Simulation summary

DFT (PBEsol) gives trigonal TaMoSi2C4 (space group P3m1) (at p = 2 GPa) a volume of 12 Å³/atom.